First-principles data

## hafnium trisulphide (P21/m, monoclinic), ε_[001] = -3%, uniaxial
PBE+D3(BJ) results
volume: 19 Å³/atom